amorphous InGaZnO4 (a-InGaZnO4), O atom (bonded to 2 Ga and 1 Zn; 2.57 Å from the defect) at interstitial H (charge -1; as a hydroxyl; nearest metals Zn at 2.3 Å, Zn at 2.5 Å, Ga at 2.6 Å, Zn at 2.6 Å and Ga at 2.7 Å)
functional: r2SCAN
remark: such values missed their lab check; a learned potential made the glass; metals trap two of the electrons, and in HSE06 such forms are almost never as stable as charge +1
¹⁷O quadrupole coupling C_Q (eQV_zz/h): 4.92 MHz
η_Q: 0.48